First-principles data

Mg2C3 (space group C2/m), (010) surface by r2SCAN meta-GGA => surface energy 0.77 J/m²
Rh<sub>2</sub>CdS<sub>4</sub> (space group Fd-3m) by HSE06 hybrid DFT => calculated band gap 1.94 eV